With r2SCAN meta-GGA, we obtain for rhombohedral YbPdF6 (R-3, #148) an average Bader charge of Yb of 2.33 e, an average Bader charge of Pd of 1.70 e and an average Bader charge of F of -0.67 e.
Calculations on PbPdBr5 (C2/c) with r2SCAN+rVV10 yield an average Bader charge of Pb of 1.23 e, an average Bader charge of Pd of 0.62 e and an average Bader charge of Br of -0.37 e.
With r2SCAN meta-GGA, we obtain for monoclinic ZrV5P3 (P2_1/m, #11) an average Bader charge of Zr of 1.57 e, an average Bader charge of V of 0.77 e and an average Bader charge of P of -1.81 e.
Calculations on monoclinic Ti2V4C3S3 (C2/c, #15) with r2SCAN meta-GGA yield an average Bader charge of Ti of 1.67 e, an average Bader charge of V of 1.43 e, an average Bader charge of C of -1.84 e and an average Bader charge of S of -1.19 e.